First-principles data

With r2SCAN, we obtain for the (11-20) surface of Fe2CoNi3 in P-3m1 (3.7 Å film) a workfunction of 4.06 eV.

Calculations on a (101)-oriented surface of tetragonal Fe2 Mo1 Pt3 in P4/mmm (10.5 Å film) with WC yield a magnetization M of 1.15 μB/atom.

Calculations on rhombohedral Ag3 Al4 in R-3m with EAM (force field) (remark: doubtful: it relaxed to a cell whose proportions differ from the given one's by over 8%; without LO-TO splitting) yield a highest phonon wavenumber at q = 0 (without LO–TO splitting) of 281 cm⁻¹.

Calculations on orthorhombic In3 Mg1 Rh1 Sc1 in Pmma with r2SCAN yield a mean density of states in a window of roughly ±0.4 eV centred on E_F of 0.293 states/eV per atom.